orthorhombic MoMn2B4 [Immm] by DFT-r2SCAN → magnetic moment per atom 0.61 μB/atom
CaHgSi2P4 [I-4] by DFT-r2SCAN → magnetic moment per atom 0.00 μB/atom
monoclinic Sc2PtGe [P21/m] by DFT-r2SCAN → magnetic moment per atom 0.00 μB/atom
triclinic In2O(PO4) [P-1] by r2SCAN+rVV10 → magnetic moment per atom 0.00 μB/atom
double perovskite barium ytterbium niobate by DFT-r2SCAN (remark: the magnetic order is undecided) → magnetic moment per atom 0.10 μB/atom
PrRh5P2 [Immm] by DFT-r2SCAN (remark: 4f moments left out) → magnetic moment per atom 0.00 μB/atom
monoclinic K2MnCr2Se6 [C2/m] by DFT-r2SCAN (remark: the magnetic order is undecided) → magnetic moment per atom 0.82 μB/atom
monoclinic zirconium trisulfide (ZrS3) [P21/m] by r2SCAN+rVV10 → magnetic moment per atom 0.00 μB/atom
MgPd2 [Pnma] by DFT-r2SCAN → magnetic moment per atom 0.00 μB/atom
trigonal CdMn2Cl6 [P-31m] by r2SCAN+rVV10 (remark: the magnetic order is undecided) → magnetic moment per atom 1.11 μB/atom
tetragonal AgAlGeSe4 [I-4] by r2SCAN+rVV10 → magnetic moment per atom 0.00 μB/atom
orthorhombic copper(II) selenide by rev-vdW-DF2 → magnetic moment per atom 0.00 μB/atom
tetragonal BaAgTeF [P4/nmm] by r2SCAN+rVV10 → magnetic moment per atom 0.00 μB/atom
monoclinic cupric oxide [C2/c] by r2SCAN+U → magnetic moment per atom 0.00 μB/atom
orthorhombic Nb13Pd3 [Amm2] by DFT-r2SCAN → magnetic moment per atom 0.00 μB/atom
tetragonal Cu8Al [I4/mmm] by DFT-r2SCAN → magnetic moment per atom 0.00 μB/atom
tetragonal CaCd3Se4 [I-42m] by r2SCAN+rVV10 → magnetic moment per atom 0.00 μB/atom
hexagonal MnPtAl [P63/mmc] by DFT-r2SCAN → magnetic moment per atom 1.34 μB/atom
1T'-tantalum ditelluride [C2/m] by r2SCAN+D4 → magnetic moment per atom 0.00 μB/atom
cubic Mg2RuSn [F-43m] by DFT-r2SCAN → magnetic moment per atom 0.00 μB/atom
hexagonal BaCuP [P63/mmc] by DFT-r2SCAN → magnetic moment per atom 0.00 μB/atom
Lu5Ni2Sb [I4/mcm] by DFT-r2SCAN → magnetic moment per atom 0.00 μB/atom
Fe3Al2Si3O12 garnet by r2SCAN+U (remark: the magnetic order is undecided) → magnetic moment per atom 0.00 μB/atom
NbO(AsO4) [P4/n] by DFT-r2SCAN → magnetic moment per atom 0.00 μB/atom
hexagonal WCo3 [P-6m2] by DFT-r2SCAN → magnetic moment per atom 0.00 μB/atom
Mn3Ni7Ge2 [I4/mmm] by DFT-r2SCAN → magnetic moment per atom 1.29 μB/atom
perovskite-type ScRh3B by DFT-r2SCAN → magnetic moment per atom 0.00 μB/atom
orthorhombic Ti6SiN4 [Cmcm] by DFT-r2SCAN → magnetic moment per atom 0.00 μB/atom
tetragonal Th5BS4 [I4/m] by DFT-r2SCAN → magnetic moment per atom 0.00 μB/atom
rhombohedral Th2CN [R-3m] by DFT-r2SCAN → magnetic moment per atom 0.00 μB/atom
FeB-type YCu [Pnma] by DFT-r2SCAN → magnetic moment per atom 0.00 μB/atom
chalcopyrite magnesium germanium arsenide by HSE06+D3 → magnetic moment per atom 0.00 μB/atom